DFT results

monoclinic ordered PbS0.6Se0.4 [C2/m, no. 12], neutral lead-site vacancy (site 2 of 3), 30-atom host supercell by DFT (LDA) → total spin moment per cell 0.000 μ_B, maximum local spin moment 0.000 μ_B
CdInAlO4 [Imma], neutral Cd-on-In antisite, 28-atom cell by DFT-PBE → total spin moment per cell 0.998 μ_B, maximum local spin moment 0.140 μ_B
rhombohedral ordered In0.5Ga0.5AlO3 [R3, no. 146], neutral gallium-site vacancy, 40-atom host supercell by PBEsol+D3(BJ) → total spin moment per cell 3 μ_B, maximum local spin moment 0.406 μ_B
Ge3Si3N8 [C2], Bi substituting for Si (site 1 of 2), 1 in 6 by DFT-PBEsol (remark: doubtful: the moment doesn't fit the electron count, so bands are partly filled on this k-mesh) → total spin moment per cell 0.806 μ_B, maximum local spin moment 0.097 μ_B
rhombohedral ordered Sn0.5Ge2.5N4 [R-3m, no. 166], gallium-for-germanium substitution (4-fold site), 10% Ga doping by PBEsol+D3(BJ) → total spin moment per cell 0.976 μ_B, maximum local spin moment 0.045 μ_B
triclinic MnAlO3 [P-1, no. 2], neutral aluminum-site vacancy, 30-atom host supercell by DFT-PBE → total spin moment per cell 1 μ_B, maximum local spin moment 3.005 μ_B
trigonal ordered Sc0.5In0.5N [P3m1, no. 156], neutral scandium-site vacancy (site 2 of 3), 36-atom host supercell by DFT-PBEsol (remark: doubtful: the moment doesn't fit the electron count, so bands are partly filled on this k-mesh) → total spin moment per cell 1.375 μ_B, maximum local spin moment 0.148 μ_B
orthorhombic LaSO [Cmce, no. 64], nitrogen-for-sulfur substitution, 12.5% N doping by AM05 (remark: doubtful) → total spin moment per cell 1 μ_B
monoclinic Zn3S2Se [Cm, no. 8], phosphorus-for-selenium substitution (site 2 of 2), on 1 of 6 sublattice sites by DFT (LDA) (remark: doubtful) → total spin moment per cell 0.000 μ_B, maximum local spin moment 0.000 μ_B
orthorhombic Na2S [Pnma, no. 62], neutral sodium-site vacancy (3-fold site), 24-atom host supercell by PBE+D3 → total spin moment per cell 0.920 μ_B, maximum local spin moment 0.155 μ_B
trigonal Ba3MgNb2O9 [P-3m1, no. 164], titanium-for-niobium substitution, 16.7% Ti doping by vdW-DF-cx → total spin moment per cell 0.982 μ_B, maximum local spin moment 0.085 μ_B
Cu2ZnSnS4 [I-4], Mn substituting for Cu (site 2 of 2), under -0.8% of biaxial strain in the (001) plane, 12.5% Mn by DFT-PBEsol (remark: doubtful: the moment doesn't fit the electron count, so bands are partly filled on this k-mesh) → total spin moment per cell 4.37 μ_B, maximum local spin moment 3.801 μ_B